Calculated properties

HSE06 run on AsRhSb (P2₁/c) finished: theoretical smallest valence-to-conduction band separation at the same k-point = 0.75 eV; vs experimental value: band gap 0.4 eV (ceramic, 300 to 500 K, approximate thermal gap, sintered sample, resistivity vs temperature)
GGA-PBEsol run on (001)-oriented SbScZr₂ surface (P4₂/mmc) finished: surface energy per unit area = 1.44 J/m²
r²SCAN+rVV10 run on Cd₂Mg₆O (Fm3̄m) finished: shear modulus = 24 GPa, Young's modulus = 64 GPa
GGA-PBEsol run on CuSi (Immm) finished: net magnetic moment μ = 0.00 μ_B/atom
r²SCAN+rVV10 run on MnTa₂Te₆ (C2/m) (remark: the magnetic order is undecided) finished: net magnetic moment μ = 0.35 μ_B/atom
r²SCAN+D4 run on AlAsO₃ (R3̄) (remark: without LO-TO splitting) finished: highest-frequency Γ mode without LO–TO splitting = 812 cm^-1
r²SCAN+rVV10 run on InPSeZn (R3m) finished: enthalpy of formation = -0.57 eV/atom
RPBE run on (112̄3)-oriented NTi₃ surface (R3̄c) finished: RPBE adsorption energy of H = -1.26 eV
HSE06 run on LiNaTe (Pnma) finished: theoretical band gap Eg = 3.22 eV
the study of doping limits (r²SCAN, against HSE06's band edges) run on Cs₂GeO₁₂Te₃ (R3̄m) finished: EF − EV at the p-type doping limit = 1.99 eV
PBEsol+U+V run on In₃O₆V (R3̄), element: V finished: mean Hubbard parameter U from linear-response calculations = 6.04 eV, linear-response inter-site V averaged over the ligands = 1.01 eV, d-orbital contribution to the valence band maximum from PBEsol+U+V = 41 %
the study of doping limits (r²SCAN, against HSE06's band edges) run on K2Ti4O9 (C2/m) finished: n-type pinning energy below the CBM = 0.03 eV, EF − EV at the p-type doping limit = 2.11 eV